DFT results

## gas-phase reaction ZnMe(OMe) → Zn(OMe) + Me
PBE0-D3(BJ) results
Zn-C distance to the leaving ligand in the reactant: 1.904 Å
total Wiberg-Mayer bond order to the leaving ligand: 0.68
relaxed force constant of the bond that breaks: 245 N/m
Bader charge on the leaving ligand in the reactant: -0.33 e
electronic dissociation energy to unrelaxed fragments: 354 kJ/mol

## the gas-phase reaction ZnMe(vinyl) → ZnMe + vinyl
PBE0-D3(BJ) results
Zn-C distance to the leaving ligand in the reactant: 1.915 Å
total Wiberg-Mayer bond order to the leaving ligand: 0.52
relaxed force constant of the bond that breaks: 241 N/m
Bader charge on the leaving ligand in the reactant: -0.44 e
electronic dissociation energy to unrelaxed fragments: 366 kJ/mol

## gas-phase reaction Zn(CF3)2 → Zn(CF3) + CF3
PBE0-D3(BJ) results
Zn-C distance to the leaving ligand in the reactant: 1.975 Å
total Wiberg-Mayer bond order to the leaving ligand: 0.49
relaxed force constant of the bond that breaks: 209 N/m
Bader charge on the leaving ligand in the reactant: -0.47 e
electronic dissociation energy to unrelaxed fragments: 309 kJ/mol

## the gas-phase reaction Zn(iPr)2 → Zn(iPr) + iPr
PBE0-D3(BJ) results
Zn-C distance to the leaving ligand in the reactant: 1.955 Å
total Wiberg-Mayer bond order to the leaving ligand: 0.52
relaxed force constant of the bond that breaks: 205 N/m
Bader charge on the leaving ligand in the reactant: -0.39 e
electronic dissociation energy to unrelaxed fragments: 290 kJ/mol

## gas-phase reaction ZnMe → Zn + Me
PBE0-D3(BJ) results
Zn-C distance to the leaving ligand in the reactant: 2.005 Å
total Wiberg-Mayer bond order to the leaving ligand: 0.64
relaxed force constant of the bond that breaks: 138 N/m
Bader charge on the leaving ligand in the reactant: -0.32 e
electronic dissociation energy to unrelaxed fragments: 107 kJ/mol

## the gas-phase reaction ZnH(iPr) → ZnH + iPr
PBE0-D3(BJ) results
Zn-C distance to the leaving ligand in the reactant: 1.952 Å
total Wiberg-Mayer bond order to the leaving ligand: 0.49
relaxed force constant of the bond that breaks: 210 N/m
Bader charge on the leaving ligand in the reactant: -0.38 e
electronic dissociation energy to unrelaxed fragments: 299 kJ/mol

## the gas-phase reaction ZnPh2 → ZnPh + Ph
PBE0-D3(BJ) results
Zn-C distance to the leaving ligand in the reactant: 1.916 Å
total Wiberg-Mayer bond order to the leaving ligand: 0.52
relaxed force constant of the bond that breaks: 244 N/m
Bader charge on the leaving ligand in the reactant: -0.43 e
electronic dissociation energy to unrelaxed fragments: 362 kJ/mol